Computed values

At the hybrid DFT (HSE06) level, TiReSeTe3 (space group P3m1) shows an electronic density of states near the Fermi level (within about 0.2 eV) of 0.315 states/eV per atom and a spin polarization around the Fermi energy of 10.43 %. According to DFT (r2SCAN), Cu2SiS3 (space group Cmc21) (-1% biaxial strain in the (001) plane) (remark: without LO-TO splitting) has a highest phonon wavenumber at q = 0 (without LO–TO splitting) of 563 cm⁻¹. According to CAM-B3LYP, ordered Ge0.25Si0.75 (space group Pmma) (-1% uniaxial strain along [100]) has a computed bandgap of 3.81 eV. At the DFT (r2SCAN) level, AuAsTe4 (space group C2/m) (+1.5% uniaxial strain along [100]) shows an electronic density of states near the Fermi level (within about 0.2 eV) of 0.508 states/eV per atom, a strain energy E_s of 0.725 meV per atom and a stress along the uniaxial loading direction (positive for tension) of 0.604 GPa. According to hybrid DFT (HSE06), LaV2Si2C (space group P4/mmm) (on the lattice of LaMo2Si2C) has a computed bandgap of 0.00 eV. According to BEEF-vdW, Sn2NiF6 (space group P-3) has an elastic constant C44 of 8.35 GPa, a largest local spin magnetic moment μ_spin of 1.684 μB, a Poisson's ratio (Voigt–Reuss–Hill average) of 0.234, a polycrystalline P-wave velocity of 2.926 km s⁻¹, a speed of sound (shear waves, polycrystal) of 1.723 km s⁻¹ and a Debye temperature Θ_D from the average sound velocity of 228.2 K. According to hybrid DFT (HSE06), Zn3Ir (space group I4/mmm) (on the lattice of Zn3Al) has a computed bandgap of 0.00 eV. According to DFT (r2SCAN), Ta2WVP4 (space group P-6m2) has an electronic density of states near the Fermi level (within about 0.2 eV) of 0.353 states/eV per atom. At the DFT-PBEsol level, Ru4CoNi5 (space group P2/m) shows a volumetric mass density of 10.61 g/cm3, a mean NN distance of 2.498 Å, a lattice parameter a of 4.486 Å, a cell length b of 2.583 Å, a c of 10.33 Å and a ∠(a, c) of the conventional cell of 98.42 °. According to DFT-PBEsol, LaNiZnGe2 (space group I-4m2) has a bulk modulus B_0 of 106 GPa. According to hybrid DFT (HSE06), TiAg (space group Pmma) has a net spin moment of 0.75 μB/atom. At the DFT (r2SCAN) level, RuCo2GeSi2 (space group P4mm) (remark: without LO-TO splitting) shows a highest phonon wavenumber at q = 0 (without LO–TO splitting) of 430 cm⁻¹. At the DFT (r2SCAN) level, Cd3Zn3S2Se4 (space group P3m1) (+1.6% uniaxial strain along [1-100], other dimensions held) shows a strain energy E_s of 1.661 meV per atom and a stress along the uniaxial loading direction (positive for tension) of 1.335 GPa. According to hybrid DFT (HSE06), B2NP (space group P-4m2) has a computed lowest direct bandgap of 1.465 eV. According to vdW-DF-cx, Ti2WMoS2Se6 (space group Pmm2) has an electronic density of states near the Fermi level (within about 0.4 eV) of 0.564 states/eV per atom. According to HSE06+D3(BJ), NbOClBr2 (space group C2) (-1.6% uniaxial strain along [100]) has an atomic volume of 24.2 Å³/atom.